Simulation summary

| crystal | symmetry | case | theory | vacuum work function [eV] |
|---|---|---|---|---|
| Cu5 Sc3(110) slab | P4/mmm | - | DFT (PBEsol) | 3.88 |
| Al4 Pt1 Sr1(211) slab | Pmma | - | r2SCAN meta-GGA | 3.85 |
| Li4MgSi2 | R-3m | (0001) surface | r²SCAN+rVV10 | 2.63 |
| C4 Rh1 Y3(001) slab | C2/m | - | r²SCAN+rVV10 | 2.73 |
| Fe4 Mn1 Si3(010) slab | Amm2 | - | r2SCAN meta-GGA | 4.82 |
| Heusler ScPd2Sn(331) slab | Fm-3m | - | r2SCAN meta-GGA | 4.31 |
| Nb1 Re2 Ta1(110) slab | Fm-3m | - | r2SCAN meta-GGA | 4.72 |
| Al1 Ru2 Zr1(110) slab | Fm-3m | - | r2SCAN meta-GGA | 4.39 |
| C13 Ta15(130) slab | Immm | - | r2SCAN meta-GGA | 3.59 |
| Sc2 Y1(20-21) slab | P6/mmm | - | r2SCAN meta-GGA | 2.87 |
| Ir1 Os2 P6(103) slab | Pnnm | - | r2SCAN meta-GGA | 5.37 |
| TaW2Co2NiB3 | Pnma | (110) surface, no spin | r2SCAN meta-GGA | 4.71 |
| La7 Rh6(10-10) slab | P63/m | - | r2SCAN meta-GGA | 2.75 |
| La3 Si1 Te2(001) slab | I4/mmm | - | r²SCAN+rVV10 | 3.21 |
| Ge3 Ni5(001) slab | C2/c | nonmagnetic calculation | r2SCAN meta-GGA | 4.79 |
| Cr4 Li1 N5(130) slab | I4/m | - | r2SCAN meta-GGA | 4.18 |